Formula; Symmetry; System; Functional; Remark; Result
BaAgSi3; I4mm; -; r2SCAN; -; "resistivity from phonons at 300 K (in the basal plane) 15.63 μΩ cm; resistivity from phonons at 300 K (along c) 90.62 μΩ cm; electron-phonon coupling constant λ 0.426; electrons' mean free path at 300 K 9.539 nm"
CaAuSb; P6_3mc; -; r2SCAN; without LO-TO splitting; highest zone-center phonon 211 cm-1
BeTe; P4_2/mnm; uniaxially strained by +2% along [110], zero transverse strain; r2SCAN+D4; -; static dielectric constant 7.9
Si3C; Pmn2_1; (100)-plane biaxial strain: -1%; HSE06; -; calculated band gap 0.00 eV